Calculations on the reaction C8H11O3Si* + H2O → C8H12O3Si + OH* at a full inhibitor layer of trimethoxy(phenyl)silane (bound by SiPh(OMe)3 + H* → SiC8H11O2* + CH4O; 2.5 per nm²) on amorphous HfO₂ surface bearing 6.7 OH groups per nm² (supercell area of 1.19 nm²) with r²SCAN+rVV10 (remark: this method missed its lab check on layers' densities and losses; one patch of a glass that a learned potential made) yield an adsorbed-product state energy with respect to the isolated reactants of 0.26 eV, a reaction energy from the separated reactants to the separated products of 1.08 eV and an energy cost of desorbing the volatile by-product of 0.82 eV.